DFT results

## diamond cubic Si [Fd-3m, No. 227], gallium-indium pair (GaSi–InSi), charge -1, spin 1/2, about C3v symmetry, nucleus: Si with 3 Si at 2.33 to 2.34 Å and 1 In at 2.52 Å, 4.2 Å from the atom with the most spin, mean of 3 alike
hybrid DFT (HSE06) results
remark: the isotropic part lacks core polarization
²⁹Si isotropic hf coupling (A<sub>xx</sub> + A<sub>yy</sub> + A<sub>zz</sub>)/3: -6.74 MHz
²⁹Si dipolar hyperfine coupling T (A∥ = a<sub>iso</sub> + 2T): -3.24 MHz

## 4H-SiC [P63mc], vacancy of C next to a vacancy of Si, 4H polytype, charge +1, spin 3/2, on the hexagonal site of C and the hexagonal site of Si, about C3v symmetry, nucleus: Si with 4 C at 1.84 to 1.90 Å, 1.84 Å from the atom with the most spin, mean of 6 alike
hybrid DFT (HSE06) results
remark: a state with opposed spins is lower; not HSE06's ground state; the isotropic part lacks core polarization
²⁹Si isotropic hf coupling (A<sub>xx</sub> + A<sub>yy</sub> + A<sub>zz</sub>)/3: 10.9 MHz
²⁹Si dipolar hyperfine coupling T (A∥ = a<sub>iso</sub> + 2T): 0.21 MHz